Zr5NiPt2 (space group P-4m2)
functional: r²SCAN
remark: doubtful: the cell and its end members may not have kept one structure
mixing energy relative to Zr₅Pt₃ and Zr₅Ni₃ in the P4̄m2 structure: -16.32 meV per atom